Calculated properties

At the HSE06 level, zirconium germanate (Pmn2_1, no. 31) (with the lattice vectors of TiGeO4) shows a theoretical smallest direct gap of 4.520 eV. According to r2SCAN, Hg4ZnS2Se3 (Imm2, no. 44) has a density of 7.310 g/cm³, a mean distance to the nearest neighbour of 2.506 Å, a lattice constant a of 4.209 Å, a lattice constant b of 21.12 Å, a lattice constant c of 5.974 Å and a mean distance from the Hg site to its 4 nearest neighbours of 2.633 Å. At the r2SCAN level, InGa5N3As3 (P3m1, no. 156) shows a volume of 17 Å³/atom. At the PBEsol level, indium tin sulfide (In4SnS3) (I4/mmm, no. 139) shows a volume of 23 Å³/atom. At the r2SCAN level, Zn2Hg2Se2STe (Pm, no. 6) shows a mean distance from Hg to its 4 nearest neighbours of 2.690 Å and a mean distance from Zn to its 4 nearest neighbours of 2.485 Å. At the LDA level, hafnium ruthenium nitride (Hf2RuN3) (Immm, no. 71) shows a volume of 11 Å³/atom. According to rSCAN, iron(III) selenide (R-3c, no. 167) (remark: doubtful: it includes the strain energy of another functional's geometry) has a formation energy of -0.2 eV/atom. According to rVV10, tetradymite-type Hf2PTe2 (R-3m) has a volume of 25 Å³/atom. At the r2SCAN level, CsCuF5 (Immm) shows a volume of 16 Å³/atom. According to HISS, BaCu2AsP (I4mm, no. 107) (with the lattice vectors of BaRh2AsP) has a density of states within about 0.2 eV of the Fermi level of 0.423 states/eV per atom. According to HSE06, BaAuZn3 intermetallic (I4mm, no. 107) (remark: doubtful: it relaxed to a cell whose proportions differ from the given one's by over 8%) has a formation energy of -0.3 eV/atom. In the lab, CdAg (Pm-3m) shows a band gap of 0 eV (metallic, no gap). According to r²SCAN+SOC, CdAg intermetallic (I4_1/amd, no. 141) has a theoretical band gap of 0.0 eV. At the HSE06 level, Sc2ZnIn intermetallic (P4/mmm, no. 123) shows a theoretical band gap of 0.0 eV. At the vdW-DF2 level, rubidium sodium indium silicide (RbNaIn2Si2) (P4mm, no. 99) shows a theoretical band gap of 0.0 eV. In experiments on Mg0.5Zn0.5O (alloy), the band gap is 4.5 eV (film). At the r²SCAN0 level, magnesium zinc oxide (MgZnO2) (R3m, no. 160) (under biaxial strain of +3.6% in the (10-10) plane, other dimensions fixed) shows a theoretical band gap of 4.1 eV. According to HISS, MoRh2Zn intermetallic (P4/mmm, no. 123) has a lowest optical phonon at the zone centre (negative if imaginary) of 140.9 cm⁻¹. At the r2SCAN level, Na2ScO6Br (R-3, no. 148) (remark: doubtful: two programs disagree under PBEsol) shows an electron effective mass of 0.81 m_e. At the r²SCAN+D3(BJ)-ATM level, SrCdOTe (P63mc) shows a volume of 26 Å³/atom. At the PBEsol level, HfGeSe (P4/nmm) shows a formation energy of -1.0 eV/atom. According to r2SCAN, barium strontium molybdenum oxide (BaSrMo2O8) (I-4m2, no. 119) has a mean electronic relative permittivity of 3.007, a long-wavelength refractive index (mean over directions) of 1.734 and a birefringence (extraordinary less ordinary index) of 0.104. At the LDA level, Pb5Si2C (P3m1, no. 156) shows a theoretical band gap of 0.0 eV. According to r²SCAN+rVV10, AlSiTe (R-3m) (+1.5% shear strain between [1-100] and [0001]) (remark: without LO-TO splitting) has a highest zone-center phonon of 487 cm-1. According to PBEsol, Ga4B3P7 (R3m, no. 160) has a bulk modulus of 106 GPa. According to r2SCAN, indium gallium arsenide (In2GaAs3) (Imm2, no. 44) (remark: without LO-TO splitting) has a highest zone-center phonon of 250 cm-1.